the gas-phase reaction Mo(nPr)F5 → MoF5 + nPr; a collision-limit estimate on CCSD(T)//PBE0-D3(BJ) (remark: not checked against measurements); upper-limit estimate of log10(k_∞ / s⁻¹) at T = 200 °C: 7.5; upper-limit estimate of log10(k_∞ / s⁻¹) at T = 300 °C: 9.8; upper-limit estimate of log10(k_∞ / s⁻¹) at T = 400 °C: 11.3
Co(CH2CHCH) adsorbed on Si-terminated CoSi2(111); rev-vdW-DF2; q_Bader(ads): -0.82 e; work function change upon adsorption at one adsorbate per 1.12 nm²: -0.57 eV; highest adsorbate normal-mode frequency (harmonic approximation): 3101 1/cm
amorphous phase of InGaZnO4 (270 K/ps quench), In atom (bonded to 5 O at 2.05 to 2.39 Å), pristine, quenched model 5; r2SCAN with semicore states (remark: such values missed their lab check, which had only other elements; a learned potential made the glass); ¹¹⁵In C_Q: 387 MHz
OH adsorbed on hydroxylated hexagonal La2O3(0001), with 10.0 OH per nm², 0.83 intact molecules per nm²; rev-vdW-DF2//r2SCAN+rVV10 (remark: not checked against measurements; one of several forms of this termination; the surface is metastable, as it has a lower form); E_ad (negative values indicate attraction to the surface): -2.01 eV